Simulation summary

[DFT (PBEsol)] tetragonal MoRh6Ga (#123): density of states N(E) averaged over approximately EF ± 0.4 eV = 0.734 states/eV per atom, shear modulus (VRH average) = 141.4 GPa, Young's modulus E in the Hill approximation = 361.8 GPa, C11 = 493.0 GPa, C12 = 115.8 GPa, C13 = 205.1 GPa
[SOGGA] monoclinic MgCu4P2 (#12): density of states N(E) averaged over approximately EF ± 0.4 eV = 0.157 states/eV per atom
[r2SCAN meta-GGA] rhombohedral In4NAs2Sb (#160), neutral vacant In site (next to 1 As and 3 Sb), simulation box of 32 atoms: density of states N(E) averaged over approximately EF ± 0.4 eV = 0.246 states/eV per atom
[DFT (PBEsol)] tetragonal ScZr2Zn3 (#123), neutral vacant Zn site (next to 4 Sc and 4 Zr), simulation box of 24 atoms: density of states N(E) averaged over approximately EF ± 0.4 eV = 0.847 states/eV per atom
[HSEsol] monoclinic PbSn2HgTe4 (#10), In-on-Sn substitution (site 2 of 2), In doping level: 25%: density of states N(E) averaged over approximately EF ± 0.4 eV = 0.287 states/eV per atom
[r2SCAN+rVV10] Fe6NiGaN2 (Fm-3m): density of states N(E) averaged over approximately EF ± 0.4 eV = 0.774 states/eV per atom, spin polarization P close to the Fermi level = -72.77 %, maximum atom-resolved spin moment = 2.433 μ_B
[DFT-LDA] NbCoP (Pnma): density of states N(E) averaged over approximately EF ± 0.4 eV = 0.721 states/eV per atom
[r2SCAN meta-GGA] rhombohedral SnSiC2 (#160), Bi-on-Sn substitution, 1/7 substitution: density of states N(E) averaged over approximately EF ± 0.4 eV = 0.116 states/eV per atom
[OFR2] hexagonal Ti2W2AlC3 (#186), B-on-C substitution (site 1 of 3), B doping level: 4.17%: density of states N(E) averaged over approximately EF ± 0.4 eV = 0.278 states/eV per atom
[r2SCAN meta-GGA] trigonal Ta6CN2 (#164), neutral C antisite on the N site, simulation box of 36 atoms: density of states N(E) averaged over approximately EF ± 0.4 eV = 0.370 states/eV per atom
[OFR2] cubic NbIr7 (#225), neutral C in an interstitial position, simulation box of 32 atoms: density of states N(E) averaged over approximately EF ± 0.4 eV = 0.736 states/eV per atom
[DFT (PBEsol)] orthorhombic NbFeP (#62): density of states N(E) averaged over approximately EF ± 0.4 eV = 0.504 states/eV per atom
[OFR2] tetragonal NbWMo6 (#123), neutral Nb antisite on the W site, simulation box of 32 atoms: density of states N(E) averaged over approximately EF ± 0.4 eV = 0.499 states/eV per atom
[r2SCAN meta-GGA] L10 iron platinum (#123), In-on-Fe substitution, 1/16 substitution: density of states N(E) averaged over approximately EF ± 0.4 eV = 0.591 states/eV per atom, spin polarization P close to the Fermi level = -55.14 %, total spin moment ms of the cell = 53.58 μ_B, maximum atom-resolved spin moment = 3.320 μ_B
[HSE06 hybrid DFT] TiAl3-type Pd3In (#139): density of states N(E) averaged over approximately EF ± 0.4 eV = 0.282 states/eV per atom
[r2SCAN meta-GGA] epsilon-Fe5Al8, Co-on-Al substitution (11-fold site), 1/16 substitution: density of states N(E) averaged over approximately EF ± 0.4 eV = 0.432 states/eV per atom, spin polarization P close to the Fermi level = -54.58 %, total spin moment ms of the cell = 19.89 μ_B, maximum atom-resolved spin moment = 2.599 μ_B
[LDA+SOC] Sn4Zn4Te5Se3 (Cmm2): density of states N(E) averaged over approximately EF ± 0.4 eV = 0.132 states/eV per atom
[DFT (PBEsol)] cubic Fe2CoGe (#216), Al-on-Ge substitution, 1/8 substitution: density of states N(E) averaged over approximately EF ± 0.4 eV = 0.640 states/eV per atom, spin polarization P close to the Fermi level = 1.91 %, total spin moment ms of the cell = 39.31 μ_B, maximum atom-resolved spin moment = 2.674 μ_B
[DFT (PBEsol)] orthorhombic UTcC2 (#62): density of states N(E) averaged over approximately EF ± 0.4 eV = 1.160 states/eV per atom
[r2SCAN meta-GGA] MgLa2Pd3As4 (C222), Cu substituting for Pd (4-fold site), 1 in 9: density of states N(E) averaged over approximately EF ± 0.4 eV = 0.278 states/eV per atom
[LDA (VWN)] tetragonal Zr2TiC3 (#139), W-on-Ti substitution, 1/5 substitution: density of states N(E) averaged over approximately EF ± 0.4 eV = 0.220 states/eV per atom
[rMS-RPBEl] orthorhombic TiP4 (#65): density of states N(E) averaged over approximately EF ± 0.4 eV = 0.438 states/eV per atom
[TASK] UFeAs2 (P4/nmm), Co substituting for Fe, 25% Co (remark: doubtful: the cells may be in different spin or electronic states, so their differences needn't come from the stated change): density of states N(E) averaged over approximately EF ± 0.4 eV = 1.078 states/eV per atom, spin polarization P close to the Fermi level = 17.30 %, total spin moment ms of the cell = 10.78 μ_B, maximum atom-resolved spin moment = 2.195 μ_B
[DFT (PBEsol)] tetragonal Ag2CuSiS4 (#82), Co-on-Cu substitution, 1/4 substitution: density of states N(E) averaged over approximately EF ± 0.4 eV = 0.495 states/eV per atom, spin polarization P close to the Fermi level = 6.32 %, total spin moment ms of the cell = 2.649 μ_B, maximum atom-resolved spin moment = 1.938 μ_B